First-principles data

crystal & case & method & remark & charge state of lowest formation energy with E$_F$ at the silicon valence band edge [e] & stable charge state with the Fermi level at the conduction band minimum of Si [e] \\
\hline
V_N defect in the interface region of Si$_4$O$_5$N$_2$ on Si(001) & 1.7 Å into the amorphous Si4O5N2 from interface 1, at a site bonded to 3 Si & HISS & one site in one model; shallow levels aren't counted & 1 & -1 \\
interstitially incorporated H close to where the SiO$_2$ film meets the Si(001) substrate in model 3 & 5.6 Å into the amorphous SiO2 from interface 1, bonded to 1 O at charge +1, bonded to 1 Si at charge -1 & HISS & one site in one model; shallow levels aren't counted; its depth differs with its charge & 1 & -1 \\
interstitial H near the interfaces of HfO$_2$ over SiO$_2$ on Si(001) & 6.5 Å into the Si from interface 1, the upper (001) face of Si against SiO2, bonded to 2 Si at charge +1, bonded to 1 Si at charge -1 & DFT-HSE06 & one site in one model; shallow levels aren't counted; its depth differs with its charge & 1 & -1 \\